Within DFT (PBEsol), ZnCu (P-6m2) is found to have an ab-plane ρ × λ of 7.182 10⁻¹⁶ Ω m² and a ρλ product along [001] of 7.597 10⁻¹⁶ Ω m².
Mg2Ni3As (R-3m) was studied in DFT (PBEsol), where its ab-plane ρ × λ equals 17.77 10⁻¹⁶ Ω m², its ρλ product along [001] equals 6.203 10⁻¹⁶ Ω m², its Poisson's ratio (Voigt–Reuss–Hill average) equals 0.276, its longitudinal wave velocity of the polycrystalline aggregate equals 6.014 km s⁻¹, its isotropic aggregate V_S equals 3.344 km s⁻¹ and its Θ_D (elastic) equals 467.5 K.